Simulation summary

We ran r²SCAN+rVV10 on a Mo atom (in C5MoO5; bonded to 3 C and 2 O, and to 3 Ir of the surface) of reacted Mo(CO)6 (split into C5MoO5 (on Ir and O) and CO (on Ir)) on Ir(111), with a quarter layer of O in fcc hollows (2×2) (coverage 0.98 per nm²) (remark: other products may be lower) and found that its shortest Mo-C bond distance is 2.00 Å, its longest Mo–C bond length is 2.08 Å, its shortest Mo-O bond distance is 2.11 Å, its longest Mo–O bond length is 2.24 Å, its minimum Mo–Ir bond distance to the substrate is 2.72 Å and its d_max(Mo–Ir) to the surface is 2.84 Å.

We ran r²SCAN+rVV10 on a Mo atom (in C5MoO5; bonded to 5 C, and to O of the surface) of the adsorbed product of the step Mo(CO)6 → Mo(CO)5* + CO on silanol-terminated SiO2 (α-cristobalite, (101) face) with 4.9 single ≡Si–OH sites per nm² (θ = 0.61 nm⁻²) (remark: the product may have lower forms) and found that its shortest Mo-C bond distance is 1.96 Å, its longest Mo–C bond length is 2.07 Å, its d(Mo–O_surf) is 2.33 Å and its height above the topmost non-hydrogen atom of the adsorbate-free surface is 1.8 Å.

When a Mo atom (bonded to 10 C, and to 3 Mo of the surface) of intact adsorbed Mo(C6H6)2 on bare Mo(110) (coverage 0.89 per nm²) is calculated with r²SCAN+rVV10 (remark: partly dissociated, with a bond stretched by over 18%; at best metastable, as a reacted form is lower), the shortest Mo-C bond distance is 2.21 Å, the longest Mo–C bond length is 2.63 Å, the shortest bond length Mo-Mo (to the surface) is 2.79 Å, the longest bond length Mo-Mo (to the surface) is 3.28 Å and the height above the topmost non-hydrogen atom of the adsorbate-free surface is 2.5 Å.